When MgS2 (magnesium sulfide) (space group Pa-3, cubic) is calculated with r2SCANh, the formation enthalpy is -1.1 eV per atom.